Simulation summary

According to r2SCAN+rVV10 shifted to the HSE06 gap, CuHP$_2$O$_6$ (space group C2/c) has a refractive index at 589 nm (at 31° from c) of 1.69, a refractive index at 589 nm (along b) of 1.69 and a refractive index at 589 nm (at 12° from a) of 1.72.
At the r2SCAN level, Ni$_2$LaSi$_2$N (space group I4/mmm) shows an elastic constant (C11) of 216 GPa, an elastic constant (C12) of 106 GPa, an elastic constant (C13) of 122 GPa, an elastic constant (C33) of 296 GPa, an elastic constant (C44) of 82.6 GPa and an elastic constant (C66) of 52.7 GPa.